DFT results

At the r²SCAN+rVV10 with HSE06 band edges level, a S(Bi) center in BiInS3 in P21/m, No. 11 (growth conditions giving the lowest defect formation energy) shows a formation energy with the Fermi level at midgap of 0.84 eV.
According to r2SCAN meta-GGA, the (111) surface of TaRuAs in F-43m (ending in As over Ru, from the bulk band edges) has an ionisation energy of 5.3 eV.
At the r2SCAN meta-GGA level, ScRhZn4 (110) in F-43m, No. 216 (ScRhZn2-terminated, with 2 Zn beneath) shows a work function of 4.0 eV.
According to r2SCAN meta-GGA, the (10-11) surface of BaMg2FeH8 in P-3m1 (ending in half a plane of Ba over 2 H) has an energy of occupied surface states above the valence band maximum of 0.19 eV and a tensile surface stress τ averaged over in-plane directions of -0.1 N/m.